Computed values

At the r2SCAN with a full core hole level, an O atom (neighbours Ga at 1.92 Å (which has 4 O), Zn at 2.08 Å (4 O), Zn at 2.08 Å (4 O), In at 2.18 Å (5 O)) in amorphous InGaZnO4 (defect-free, quenched sample 4, 1 eV broadening, energy scale calibrated to ZnO's measured peak) (remark: such values missed their lab check; a learned potential made the glass) shows an onset of the O K-edge absorption (where the cross-section reaches 0.25 Mb) of 532.25 eV, a centroid of the O K-edge absorption (over 528 to 548 eV) of 538.46 eV, a peak energy of the O K-edge absorption (1st of 4 peaks) of 535.3 eV, a peak energy of the O K-edge absorption (2nd of 4 peaks) of 536.8 eV, a peak energy of the O K-edge absorption (3rd of 4 peaks) of 542.3 eV and a peak energy of the O K-edge absorption (4th of 4 peaks) of 545.1 eV. According to HSE06 hybrid DFT, a Zn interstitial defect in Al$_{7}$GaN$_{8}$ [Cm] (atomically ordered alloy) (remark: a lower state may be missing; this method missed its lab check) has a highest stable charge of 2 e. According to DFT (PBEsol), Al$_{3}$Zr$_{4}$ [P6/mmm] (DFT-r2SCAN optimised crystal structure) has a ballistic conductance per area (across the (0001) plane) of 0.523 ×10¹⁵ S/m², a ballistic conductance per area (across the (10-10) plane) of 0.370 ×10¹⁵ S/m², a ballistic conductance per area (across the (11-20) plane) of 0.367 ×10¹⁵ S/m² and a ballistic conductance per area (across the (10-11) plane) of 0.506 ×10¹⁵ S/m². At the transition-state theory on r2SCAN+rVV10 level, the reaction Mo(C6H6)2 → C12H11Mo* + H* (by C-H scission) at a full inhibitor layer of butanethiol (bound by BuSH → C4H9* + S* + ½ H2; 2.7 per nm²), less one molecule per cell, on bare W(110) (1.48 nm² cell, gas at 10 Pa) (remark: not checked against measurements; a higher saddle may lie on the way; a spectator ligand has slipped on or left its metal; an unconfirmed saddle; other bonds change too; the inhibitors move aside, over an unknown barrier; with estimated vibrations) shows a log10 of the reverse rate constant in s⁻¹ (250 °C) of 5.7. At the transition-state theory on ωB97M(2)//ωB97M-V level, the gas-phase reaction Ru(acac)2(cod) + H2 → RuH(acac)(cod) + Hacac (acac: acetylacetonato, cod: 1,5-cyclooctadiene) (remark: not checked against measurements; oxidative addition wasn't searched) shows a log10 of the rate per molecule in s⁻¹ under 100 Pa of the co-reactant (200 °C) of -6.7, a log10 of the rate per molecule in s⁻¹ under 100 Pa of the co-reactant (300 °C) of -4.8 and a log10 of the rate per molecule in s⁻¹ under 100 Pa of the co-reactant (400 °C) of -3.5. At the rev-vdW-DF2//r2SCAN+rVV10 level, dimethylaluminum chloride on Si(100)(2×1) with one H on every dimer atom (molecular adsorption, coverage 0.85 nm⁻²) (remark: not checked against measurements; counts from the monomer, though the vapour can be largely dimers) shows an adsorption energy (negative if bound) of -0.55 eV. According to r2SCAN+rVV10, a 3-atom Ir cluster on monolayer MoS2 (lowest flat-lying form) has a shortest Ir-Ir distance within the cluster of 2.68 Å, a shortest distance to a surface S atom of 2.16 Å, a net Bader charge on the cluster of 0.26 e, a net Hirshfeld spin moment on the cluster of 0.6 μB and an adhesion energy against the free cluster frozen in this shape (positive if bound) of 5.75 eV. According to DFT (PBEsol), the band of the antisymmetric C-H stretch of CH3 bonded to C (2 modes per cell) at the reacting site after the step O-H* + Ru(EtCp)(dmpd) → O-Ru(EtCp)* + Hdmpd (dmpd = 2,4-dimethylpentadienyl) on SiO$_{2}$(101) (α-cristobalite, 4.9 single silanols/nm²) (lateral cell size 1.6 nm²) (remark: not checked against measurements; the product may have lower forms) has an infrared intensity (per cell, field normal to the surface) of 2.9 km/mol. According to r2SCAN+rVV10, iPrOH adsorbed on fluorinated monoclinic HfO2(-111), with 18.3 F per nm² (coverage 0.76 per nm², intact) (remark: not checked against measurements; the surface is metastable, as it has a lower form; a bond of the surface opens) has an adsorption energy (negative if bound) of -1.54 eV. According to PBE0-D3(BJ)//ωB97X-D3(BJ), gaseous SeH (name: selenium monohydride) (remark: not checked against measurements) has a vertical ionization energy of 9.79 eV, an adiabatic ionization energy of 9.78 eV, a vertical electron affinity of 2.08 eV and an anion vertical detachment energy of 2.08 eV. At the r2SCAN+rVV10 level, one NO molecule in amorphous Si4O5N2 (at one cell's bottleneck, in a ring of 7 Si, 4 N and 3 O atoms, centred 1.99 Å from the nearest atom of the undisturbed glass, closest contact N to N 2.38 Å) (remark: not checked against measurements; a learned potential made the glass; the search can miss sites where the gas takes an electron or reacts) shows a barrier to permeation (highest point of the easiest path through the glass, relative to the free gas) of 0.92 eV, a barrier to diffusion (highest point of the easiest path through the glass, relative to the lowest site) of 1.30 eV and a zero-point correction to the barrier to permeation of 0.06 eV. According to r2SCAN ΔSCF on r2SCAN+rVV10 geometries, a C atom (in C6H18N3Si; bonded to 3 H and N; C-N 1.45 Å) of reacted SiH(NMe2)3 (split into C6H18N3Si (on Ir) and H (on Ir)) on bare Ir(111) (coverage 0.98 per nm²) (remark: its lab check passed, but had no case like this; other products may be lower; the hole is probably overscreened in this small cell) has a core-level C 1s binding energy (from the Fermi level, calibrated to one measured line) of 285.66 eV. According to r2SCAN on HSE06 geometries, a N antisite on the O site in sinoite (disilicon dinitride oxide) (charge 0, spin 1/2, about Cs symmetry, nucleus: N with 3 Si at 1.72 to 1.73 Å, 2.76 Å from the atom with the most spin, mean of 2 alike) has a quadrupole coupling eQVzz/h of ¹⁴N of -1.89 MHz and a net spin on the atom (in its Voronoi cell) of 0.036 electrons. At the PBE0-D3(BJ)/SMD//B3LYP-D4 level, H$_{3}$O⁺-mediated In–O bond hydrolysis in In(OH)F(H$_{2}$O)–OIn(OH)$_{2}$(H$_{2}$O) (In$_{2}$O$_{3}$ cluster model) in aqueous solution (with 3 extra water molecules treated explicitly, 1 mol L⁻¹ etchant, via hydrolysis) (remark: this method missed its lab check; the metal has fewer neighbors than in many solids, so may react far more easily than its film; the metal may hold too few waters; ωB97M-V's barriers on metals are below measured ones; forms with a further bridge, which can be much lower, were left out) shows a Gibbs energy barrier at 25 °C (largest rise from the reactants or any minimum reached first) of 48.1 kJ/mol and a log10 of the Eyring rate per bond in s⁻¹ (25 °C, 1 mol/L of etchant) of 4.4. At the r2SCAN+rVV10//rev-vdW-DF2 level, CH$_{3}$CH$_{2}$CH$_{2}$* dissociation to CH$_{3}$CH$_{2}$CH* and H* on the Mo/N termination of β-Mo$_{2}$N(001) (remark: the same calculation in rev-vdW-DF2 missed its lab check) shows an activation barrier from the adsorbed reactant of 0.63 eV. At the r2SCAN meta-GGA level, Ag impurity at the Σ9 (114)[1-10] symmetric tilt grain boundary in face-centered cubic Cu (Cu substitutional site, 1.0 Å off the boundary plane, 1 solute/1.08 nm²) (remark: this method missed its lab check) shows a segregation energy from a substitutional site in bulk Cu (negative if bound) of -0.08 eV. According to r2SCAN-D4//ωB97X-D3(BJ), gaseous COCl2 (name: carbonyl chloride) (remark: not checked against measurements) has an adiabatic electron affinity of 1.43 eV and an anion vertical detachment energy of 3.53 eV. According to a collision-limit estimate on CCSD(T)//PBE0-D3(BJ), the gas-phase reaction TiCl3(dmae) → TiCl3 + dmae (dmae: 2-dimethylaminoethoxo) (remark: not checked against measurements) has a log10 of an upper bound on the high-pressure rate constant in s⁻¹ (200 °C) of -29.8, a log10 of an upper bound on the high-pressure rate constant in s⁻¹ (300 °C) of -21.0 and a log10 of an upper bound on the high-pressure rate constant in s⁻¹ (400 °C) of -14.8. At the ωB97X-D3(BJ) level, gaseous Sn(NMe2)3 (name: tris(dimethylamido)tin) shows a Hirshfeld charge on the Sn atom of 0.44 e, a Hirshfeld charge on each dimethylamido ligand of -0.15 e, a Hirshfeld spin population on the Sn atom of 0.46 and a Hirshfeld spin population on each dimethylamido ligand of 0.18. At the r2SCAN meta-GGA level, a self-supporting film (orientation (110), thickness 1.24 nm) of cobalt monosilicide [P2$_{1}$3] (24-atomic-layer slab, Si-terminated on both sides, each cut 0.58 Å above the next Co/Si layer, transport along [001] at 300 K, projected onto atomic spheres) (remark: magnetic here, unlike the bulk, perhaps spuriously; functionals differ widely on its moments) shows a share of the ballistic conductance (layer 7 from the top, Si) of 0.3 %, a share of the ballistic conductance (layer 8 from the top, Co/Si) of 6.9 %, a share of the ballistic conductance (layer 9 from the top, Co) of 7.6 %, a share of the ballistic conductance (layer 10 from the top, Co) of 7.9 %, a share of the ballistic conductance (layer 11 from the top, Co/Si) of 7.9 % and a share of the ballistic conductance (layer 12 from the top, Si) of 0.4 %. At the PBE0-D3(BJ)/SMD//B3LYP-D4 level, the aqueous cleavage of the Si-H bond of Si(BH3⁻)(SiH3)(OH)-H (a cluster model of silicon with boron) by HF (microsolvated by 3 extra waters, 1 mol/L etchant, associative route) (remark: this method missed its lab check; the change with temperature is unreliable) shows a log10 of the Eyring rate per bond in s⁻¹ (80 °C, 1 mol/L of etchant) of -4.2. At the r2SCAN on r2SCAN+rVV10 geometries level, a surface O atom (bonded to 2 Al, and to Al of the adsorbate; accepting an H bond from O; 1.3 Å below the adsorbate-free surface's top heavy atom) beside reacted Al(NMe2)3 (turned into C6H19AlN3 (with H from the slab, on Al and O)) on a-Al$_{2}$O$_{3}$ functionalized with OH at 7.2 groups/nm² (coverage 0.90 × 10¹⁴ cm⁻²) (remark: one small patch, and a learned potential made the glass; the surface is metastable, as it has a lower form; other products may be lower) shows a Bader charge of O (ground state) of -1.64 e and a Bader charge of O (with the core hole, counting its charge) of -0.94 e. According to r2SCAN+rVV10 on rev-vdW-DF2 geometries, an ordered monolayer of the thiol C12H10S (R-SH → RS* + ½ H2, R = biphenyl-4-yl) on adsorbate-free TiN(100) (surface density 3.74 molecules per nm², 1 in each cell) (remark: not checked against measurements) has a reaction energy per molecule (from the uncoated surface and the gas, negative if favourable) of -2.07 eV and a work function of the uncoated surface of 2.79 eV. According to DD-RSH-CAM, interstitial Mg in monoclinic ZrO2 [P21/c] (remark: a lower state may be missing; a further charge may be stable; this method missed its lab check) has a highest stable charge of 2 e and a lowest stable charge of 0.00 e. According to rev-vdW-DF2, the ruthenium (0001) surface with adsorbed CHC (simulation cell of 1.02 nm² in the surface plane) (remark: at best metastable in rev-vdW-DF2; a forced packing, past saturation) has a work function (10.8 per nm²) of 3.78 eV and a mean Bader charge per adsorbate (10.8 per nm²) of -0.48 e. At the r2SCAN on r2SCAN+rVV10 geometries level, the reaction B-N + HF → B-F + H-N of one molecule with one B-N bond in sp²-bonded amorphous BN (one bond chosen for a low-lying TS, d(B–N) = 1.46 Å, ∠B–N–B = 95° and 139° from this bond, 3 N on the attacked B, 3 B on the leaving N) (remark: not checked against measurements; the glass is a bond-switching model) shows an energy of the molecule beside the bond before it reacts (relative to the free gas and the empty glass) of -0.49 eV. At the BEEF-vdW on rescaled rev-vdW-DF2 geometries level, interstitial oxygen just below the Al/Ni-terminated (110) surface of NiAl (most favorable subsurface site in the 2.15–4.3 Å depth range for the most weakly adsorbed atom at a coverage of 10.0 O atoms per nm² (7 per supercell), the rest left on the surface) (remark: the same calculation in rev-vdW-DF2 missed its lab check on pure metals) shows an energy relative to O on the surface of 1.85 eV. According to PBEsol ΔSCF on r2SCAN+rVV10 geometries, a surface Mo atom (bonded to H and 10 Mo; level with the adsorbate-free surface's top heavy atom; one of 6 alike) beside reacted PH3 (split into P (on Mo) and 3 × H (on Mo)) on clean (110) surface of molybdenum (coverage 0.89 × 10¹⁴ cm⁻²) (remark: its lab check passed, but had no case like this; other products may be lower) has a core-level Mo 3d5/2 binding energy (from the Fermi level, calibrated to one measured line) of 227.72 eV and a core-level Mo 3d5/2 binding-energy shift (relative to the substrate's own line) of -0.18 eV. At the ωB97M(2)//PBE0-D3(BJ) level, the gas-phase reaction LaCp3(OH2) → LaCp3 + H2O (remark: not checked against measurements) shows a bond dissociation enthalpy at 298 K of 55.7 kJ/mol. At the r2SCAN meta-GGA level, interstitial H in a non-crystalline In-Ga-Zn mixed oxide (In:Ga:Zn = 2:2:1 by moles of metal) (168-atom cell, configuration 2, Fermi energy at the conduction band edge, ½H$_{2}$ reference) (remark: a learned potential made the glass; the activation energy is too high, to judge by measurements) shows a lowest formation energy plus long-range migration barrier (charge +1) of 0.01 eV. At the HSE06 on r2SCAN geometries level, a Zn atom (bonded to 5 O at 1.99 to 2.28 Å) in amorphous 5:1:3 indium-gallium-zinc oxide (quenched structure 1, no defects) (remark: such values missed their lab check; a learned potential made the glass) shows a quadrupole coupling C_Q of ⁶⁷Zn of 18.0 MHz. According to scalar-relativistic CCSD(T), the aluminum–iodine neutral-atom pair in isolation (lowest state identified, atoms colliding head-on, vs. initial relative kinetic energy) (remark: not checked against measurements) has a distance of closest approach (at 1 eV) of 1.866 Å, a distance of closest approach (at 3 eV) of 1.788 Å, a distance of closest approach (at 10 eV) of 1.617 Å, a distance of closest approach (at 30 eV) of 1.373 Å, a distance of closest approach (at 100 eV) of 1.051 Å and a distance of closest approach (at 300 eV) of 0.796 Å.